Simulation summary

monoclinic hafnium dioxide [P2_1/c, monoclinic], Sn_Hf-N_i complex, charge +3, atom: Sn with 6 O at 1.96 to 2.34 Å and 1 N at 2.29 Å, part of the defect
functional: r2SCAN ΔSCF
remark: such values missed their lab check, which had only other elements
ΔEB(Sn 3d) relative to Sn_Hf (q = 0): 0.69 eV
initial-state contribution to the Sn 3d core-level shift relative to substitutional Sn on the Hf site in charge state 0: 0.76 eV
final-state relaxation contribution to the Sn 3d BE shift (reference: Sn on the Hf sublattice at charge 0): -0.07 eV

CHCHCHC on Si-terminated CoSi2(111)
functional: rev-vdW-DF2
net Bader charge of the adsorbate: -1.65 e
adsorbate-induced work function change, one adsorbate per 1.12 nm²: -0.48 eV
highest harmonic wavenumber of the adsorbate: 3047 cm-1

carbon [Fd-3m, cubic], C recoil, 184-atom simulation box at 0 K, one trajectory at recoil energy 39.1 eV, 4 bonded C neighbours, knock-on along [-1 -0.52 -0.09] at 43° to the direction towards one of them, C atom 2.4 Å forward along the recoil axis and 0.8 Å off it
functional: r2SCAN molecular dynamics
elapsed time t at peak PE: 26.4 fs
PKA displacement magnitude Δr at maximum E_pot: 2.40 Å
closest approach between any two carbon atoms in the cell: 1.06 Å

monoclinic (P21/c) Hf0.75Zr0.25O2 with Sr on 6.25% of the cation sites and compensating vacancies on 3.12% of the O sites, stress-free, one quasi-random Hf23Zr7Sr2O62 cell
functional: r2SCAN+rVV10
volumetric mass density: 8.805 g/cm³
effective frequency of the polar phonons: 335 cm-1

hydrogen at the Σ3 (112)[1-10] symmetric tilt grain boundary in fcc iridium, area per solute atom of 0.72 nm²
functional: RPBE
remark: only its sign in r2SCAN was checked against measurements
Rice-Wang change in work of separation per solute atom, solute left in its as-cleaved position (negative if embrittling): -0.93 eV

isolated neutral B–Re atom pair, energies in the center-of-mass system, collision at zero impact parameter, lowest state found
functional: scalar-relativistic MP2
remark: not checked against measurements; lacks spin-orbit coupling, which matters here
turning-point distance for a collision energy of 1 eV: 1.404 Å
turning-point distance for a collision energy of 3 eV: 1.348 Å
turning-point distance for a collision energy of 10 eV: 1.223 Å
turning-point distance for a collision energy of 30 eV: 1.050 Å
turning-point distance for a collision energy of 100 eV: 0.820 Å
turning-point distance for a collision energy of 300 eV: 0.615 Å

Si-terminated HfSi(210) slab with CH3CHC adsorbed (bulk axes b < c < a)
functional: optB88-vdW//rev-vdW-DF2
remark: the same calculation in rev-vdW-DF2 missed its lab check
formation energy referenced to gas-phase CH4 and H2: 2.47 eV

gaseous SiH3(NsBu2), name: (di-sec-butylamino)silane (DSBAS)
functional: ωB97M-V without VV10//ωB97X-D3(BJ)
remark: not checked against measurements
mean electronic polarisability at zero frequency: 19.9 Å^3